Calculated properties

According to PET-OMAD-S+D3(BJ) (machine-learned potential), CdI2-type MgI₂ has a bulk modulus of 22 GPa. At the PBE+D3(BJ) level, a two-dimensional structure of PtPBr (space group P3m1, trigonal) (thickness of 5 layers) (remark: doubtful) shows an ionization potential of 4.95 eV.